DFT results

The reaction aniline → C6H6N* + H* (by C-H scission, on the surface's metal atoms) on uncovered cubic TaN(100) in a distorted form (lateral cell area: 1.54 nm²) was studied in r2SCAN+rVV10 (remark: a structure isn't fully relaxed; its electronic state is in doubt; the ideal slab's distortion is peculiar to this cell), where its Bader charge on the reacting Ta atom in the transition state equals 1.95 e, its Bader charge on the reacting C atom in the transition state equals -0.25 e and its Bader charge on the reacting H atom in the transition state equals -0.20 e.